Computed values

formula, symmetry, system, theory, remark, formation energy [eV per atom]
tetragonal Y2SiCrO8, "I-4, #82", -, DFT-HSE06, -, -2.81
monoclinic BaCuBiS3, "P2_1/m, #11", -, SCAN, doubtful: it includes the strain energy of another functional's geometry, -1.05
rhombohedral CrFe5Pt, "R3m, #160", -, SevenNet-l3i5 (machine-learned potential), -, -0.03
Ba2CoZnN2, Pmmm, -, PET-OMat-S (machine-learned potential), -, -0.30
orthorhombic ScAuSnS4, "Imma, #74", -, AM05, doubtful: it includes the strain energy of another functional's geometry, -0.84
cubic Ir7Sn, "Fm-3m, #225", -, RPA@r2SCAN, doubtful: it includes the strain energy of another functional's geometry, -0.04
tetragonal YCu2As2Te2O4, "I4/mmm, #139", -, r2SCAN+D3(BJ), -, -1.31
tetragonal ScAu4As2, "P4_2/mnm, #136", -, DFT-PBEsol, -, -0.16
rhombohedral CuTePSe, "R3m, #160", -, RPA@r2SCAN, -, 0.08
hexagonal LuAgSi, "P-62m, #189", -, DFT (LDA), doubtful: it includes the strain energy of another functional's geometry, -0.62
hexagonal Zr6SnBi2, "P-62m, #189", -, DFT-r2SCAN, -, -0.47
trigonal Mg4Ta2O9, "P-3c1, #165", P-3c1 order with 17% unlike pairs, SCAN, doubtful: it includes the strain energy of another functional's geometry, -2.95
laitakarite (Bi4Se3), -, -, DFT-HSE06, doubtful: it includes the strain energy of another functional's geometry, -0.27
tetragonal ZrAuAg, "I4mm, #107", -, DFT-PBEsol, -, -0.39
tetragonal NbIr2Al3, "P4/mmm, #123", -, DFT (LDA), -, -0.72
trigonal Ta2TiSiC4, "P3m1, #156", -, PET-MAD-S 1.6 (machine-learned potential), -, -0.22